| Crystal | Case | Functional | Remark | Bond dissociation energy (BDE) at 0 K [eV] |
|---|---|---|---|---|
| homolytic cleavage of the Pt–O bond in gaseous PtO | - | r2SCAN-D4//ωB97X-D3(BJ) | not checked against measurements; includes a large, rough spin-orbit shift; a ground state's spin is unsure | 4.62 |
| the gas-phase dissociation GaCl3(PH3) → GaCl3 + PH3 | - | r2SCAN-D4//ωB97X-D3(BJ) | not checked against measurements | 0.72 |
| gas-phase dissociation AlMe2(CH2Ph) → AlMe(CH2Ph) + CH3 | - | ωB97M-V//ωB97X-D3(BJ) | not checked against measurements | 3.64 |
| gas-phase dissociation HfCl2(OtBu) → HfCl2 + OtBu | - | r2SCAN-D4//ωB97X-D3(BJ) | not checked against measurements | 5.47 |
| gas-phase dissociation FeCpH(CO)2 → FeCpH(CO) + CO | - | ωB97M-V//ωB97X-D3(BJ) | not checked against measurements | 1.48 |
| dissociation of gaseous (LiCl)2 into its monomers | - | r2SCAN-D4//ωB97X-D3(BJ) | not checked against measurements | 2.14 |
| gas-phase dissociation Ta(NtBu)(NEtMe) → Ta(NtBu) + NEtMe | - | PBE0-D3(BJ)//ωB97X-D3(BJ) | not checked against measurements | 3.68 |
| AlCl2(AsH3)(g) dissociating to AlCl2(g) and AsH3(g) | - | r2SCAN-D4//ωB97X-D3(BJ) | not checked against measurements | 0.44 |
| PtBr(CO) → Pt(CO) + Br (gas phase) | - | PBE0-D3(BJ)//ωB97X-D3(BJ) | not checked against measurements | 2.73 |
| the gas-phase dissociation SnMe(NH2)2 → Sn(NH2)2 + CH3 | - | r2SCAN-D4//ωB97X-D3(BJ) | not checked against measurements | 0.82 |
| the gas-phase dissociation BMe2(NHtBu) → BMe2 + NHtBu | - | r2SCAN-D4//ωB97X-D3(BJ) | not checked against measurements | 5.13 |
| PdO(OH) → Pd(OH) + O (gas phase) | - | PBE0-D3(BJ)//ωB97X-D3(BJ) | not checked against measurements | 2.84 |
| the gas-phase dissociation SiHF2Br → SiHFBr + F | - | CCSD(T)//ωB97X-D3(BJ) | not checked against measurements | 6.82 |
| the gas-phase dissociation BaBr → Ba + Br | - | CCSD(T)//ωB97X-D3(BJ) | not checked against measurements | 3.92 |
| the gas-phase dissociation TiCl4(PMe3) → TiCl3(PMe3) + Cl | - | ωB97M-V//ωB97X-D3(BJ) | not checked against measurements | 3.02 |
| MoCl3I → MoCl3 + I (gas phase) | - | B2GP-PLYP-D3(BJ)//ωB97X-D3(BJ) | not checked against measurements | 2.36 |
| unimolecular gas-phase decomposition of Sn(CF3) to Sn + CF3 | - | PBE0-D3(BJ)//ωB97X-D3(BJ) | not checked against measurements; an atom's spin-orbit lowering may be too small | 2.19 |
| C2H5Br → CH2BrCH2 + H (gas phase) | parent molecule: bromoethane | r2SCAN-D4//ωB97X-D3(BJ) | not checked against measurements | 3.97 |
| gas-phase dissociation SnCl3(SMe) → SnCl2(SMe) + Cl | - | ωB97M-V//ωB97X-D3(BJ) | not checked against measurements | 3.59 |
| ZrI3 → ZrI2 + I (gas phase) | - | CCSD(T)//ωB97X-D3(BJ) | not checked against measurements | 3.71 |
| gas-phase dissociation TiCpH3 → TiH3 + Cp | - | CCSD(T)//ωB97X-D3(BJ) | not checked against measurements; some of this molecule's thresholds have a large triples correction | 4.27 |
| gas-phase dissociation PCl2(SMe) → PCl(SMe) + Cl | - | CCSD(T)//ωB97X-D3(BJ) | not checked against measurements | 3.27 |
| the gas-phase dissociation InH2(OH2) → InH2 + H2O | - | r2SCAN-D4//ωB97X-D3(BJ) | not checked against measurements | 0.39 |
| gas-phase dissociation Ni(MeCp)(allyl) → Ni(MeCp) + allyl | - | B2GP-PLYP-D3(BJ)//ωB97X-D3(BJ) | not checked against measurements | 3.47 |
| CHBr → CBr + H (gas phase) | - | ωB97M-V//ωB97X-D3(BJ) | not checked against measurements; a ground state's spin is unsure | 3.45 |
| the gas-phase dissociation AlMe2Br → AlMeBr + CH3 | - | ωB97M-V//ωB97X-D3(BJ) | not checked against measurements | 3.61 |
| ScBr3 → ScBr2 + Br (gas phase) | - | CCSD(T)//ωB97X-D3(BJ) | not checked against measurements | 4.68 |
| gas-phase dissociation Rh(EtCp)(CO)2 → Rh(CO)2 + EtCp | - | B2GP-PLYP-D3(BJ)//ωB97X-D3(BJ) | not checked against measurements | 4.13 |
| homolytic cleavage of the Ga–F bond in gaseous GaF | - | r2SCAN-D4//ωB97X-D3(BJ) | not checked against measurements | 5.99 |
| gas-phase dissociation SiI(OMe) → Si(OMe) + I | - | r2SCAN-D4//ωB97X-D3(BJ) | not checked against measurements | 3.17 |
| GeH2(NH3)(g) dissociating to GeH2(g) and NH3(g) | - | CCSD(T)//ωB97X-D3(BJ) | not checked against measurements | 0.88 |
| gas-phase dissociation GeMe2(OMe)2 → GeMe2(OMe) + OCH3 | - | PBE0-D3(BJ)//ωB97X-D3(BJ) | not checked against measurements | 3.81 |